Calculated properties

Calculations on the reaction Ru(PhEt)(Et-chd) → Ru(PhEt)* + Et-chd (Ru(PhEt)(Et-chd) = (1-ethyl-1,4-cyclohexadiene)(ethylbenzene)ruthenium) on bare amorphous HfO2 surface (1.19 nm² periodic slab model) with optB88-vdW//r2SCAN+rVV10 (remark: r2SCAN+rVV10 missed its lab check on barriers; a lower path may exist; crowded by its periodic images; one patch of a glass that a learned potential made) yield an activation barrier (from the adsorbed state) of 1.46 eV and a transition-state energy (relative to the separated reactants) of -0.26 eV.

Calculations on the reaction Ru(tmm)(CO)3 → Ru(tmm)(CO)2* + CO* (Ru(tmm)(CO)3 = tricarbonyl(trimethylenemethane)ruthenium) on bare NiAl(110) (0.92 nm² cell) with optB88-vdW//r2SCAN+rVV10 (remark: r2SCAN+rVV10 missed its lab check on barriers; a higher saddle may lie on the way; a lower path may exist; the adsorbed molecule has a nearly broken bond) yield an activation barrier (from the adsorbed state) of 0.67 eV.

With r2SCAN+rVV10, we obtain for the reaction Ge-H* + PH2(tBu) → Ge-PH2* + isobutane (PH2(tBu) = (tert-butyl)phosphine) on H-covered Si0.5Ge0.5(100)-(2×1) in which both atoms of every dimer carry one H each (1.22 nm² periodic slab model) (remark: this method missed its lab check on barriers; a lower path may exist; a structure isn't fully relaxed; one random arrangement of the alloy) an activation barrier (from the adsorbed state) of 2.93 eV and a transition-state energy (relative to the separated reactants) of 2.58 eV.

Calculations on the reaction N-H* + CCTBA → N-Co2(CO)6(C6H10·H)* (with further changes of bonds; CCTBA = dicobalt hexacarbonyl tert-butylacetylene) on amorphous Si3N4, surface groups: 4.3 NH2/nm² + 4.3 NH/nm² (1.16 nm² periodic slab model) with rev-vdW-DF2//r2SCAN+rVV10 (remark: r2SCAN+rVV10 missed its lab check on barriers; a higher saddle may lie on the way; a lower path may exist; a lower, reacted state exists; its edge-sharing tetrahedra may be unusually reactive; one patch of a glass that a learned potential made; the slab has a lower form) yield an activation barrier (from the adsorbed state) of 2.26 eV.

With optB88-vdW//r2SCAN+rVV10, we obtain for the reaction Ru(dmbd)(CO)3 → Ru(dmbd)(CO)2* + CO (Ru(dmbd)(CO)3 = tricarbonyl(2,3-dimethylbutadiene)ruthenium) on TiN(111), with a full layer of NH in the places of the next N (0.93 nm² cell) (remark: r2SCAN+rVV10 missed its lab check on barriers; the saddle may be that of another motion) an activation barrier (from the adsorbed state) of 1.48 eV and a transition-state energy (relative to the separated reactants) of 0.71 eV.

With HSE06-D3(BJ)//r2SCAN+rVV10, we obtain for the reaction Mo(PhEt)2 → Mo(PhEt)* + PhEt (Mo(PhEt)2 = bis(ethylbenzene)molybdenum) on SiO2(101) (α-cristobalite, 4.9 single SiOH/nm²) (1.63 nm² periodic slab model) (remark: r2SCAN+rVV10 missed its lab check on barriers; a lower path may exist; the products lie above the transition state) an activation barrier (from the adsorbed state) of 2.65 eV and a transition-state energy (relative to the separated reactants) of 1.53 eV.

Calculations on the reaction RuCp2 → C10H9Ru* + H* (by C-H scission, with the H going to the surface's O; RuCp2 = bis(cyclopentadienyl)ruthenium) on 0.50 ML O/Mo(110) in the (2×1) phase (3-fold hollow sites) (1.12 nm² periodic slab model) with RPBE//r2SCAN+rVV10 (remark: r2SCAN+rVV10 missed its lab check on barriers) yield an activation barrier (from the adsorbed state) of 1.12 eV and a transition-state energy (relative to the separated reactants) of 1.49 eV.

Calculations on the reaction RuCp2 → Ru(C5H5)* + C5H5* (RuCp2 = bis(cyclopentadienyl)ruthenium) on pristine (100) surface of TiC (1.21 nm² periodic slab model) with rev-vdW-DF2//r2SCAN+rVV10 (remark: r2SCAN+rVV10 missed its lab check on barriers; a lower path may exist; a structure isn't fully relaxed; the path was followed in a higher electronic state) yield an activation barrier (from the adsorbed state) of 2.10 eV and a transition-state energy (relative to the separated reactants) of 1.52 eV.